First-principles data

rev-vdW-DF2 gives the orthorhombic Y3AsS2 (100) surface (Immm) (film thickness 7.9 Å) a work function of 3.27 eV.